Calculated properties

| Crystal | Theory | Estimated Stokes shift of Ce³⁺ [eV] | Estimated width of each of Ce³⁺'s two emission bands at 300 K [meV] |
|---|---|---|---|
| rhombohedral GdOF | an estimate of Ce³⁺'s light (r2SCAN+U ΔSCF and a learned potential's force constants) | 0.32 | 241 |
| double perovskite Ba$_2$LuSbO$_6$ | an estimate of Ce³⁺'s light (r2SCAN+U ΔSCF and a learned potential's force constants) | 0.20 | 187 |